Simulation summary

Crystal; Symmetry; System; Method; Mean NN distance [Å]; min. Ru–1NN distance [Å]; Longest Ru bond length in the first coordination shell [Å]
Zr₄RuPt₃Si₄; Pm; +3% strain along [010], no Poisson relaxation; GGA-PBE; 2.601; 2.455; 2.502